First-principles data

Pt2InSe3 [P-3m1] was studied in r2SCAN+rVV10, where its magnetization M equals 0.0 μ_B/atom.
CaYRu4Si4 [P4/mmm] was studied in r²SCAN, where its calculated VBM–CBM gap equals 0.0 eV.
Within r²SCAN, zirconium monogermanide (ZrGe) [Cmcm] is found to have an atomic volume of 20 A^3/atom.
Within r²SCAN, CsPaB2O6 [Pmn21] is found to have an atomic volume of 17 A^3/atom.
Within r2SCANh, ZnAsP [Pna21] is found to have an atomic volume of 22 A^3/atom.
MgZn2-type HfAl2 was studied in PBEsol, Reuss's bound at 300 K, where its PBEsol Reuss bulk modulus KR at room temperature equals 119.7 GPa.
Na4SnW3O12 [Cc] (gap: G0W0) was studied in G0W0 from r2SCAN, where its calculated Eg^dir (G0W0, no excitonic effects) equals 5.64 eV.
MgInBr3 [R-3] was studied in optB86b-vdW, where its formation energy per atom equals -1.1 eV per atom.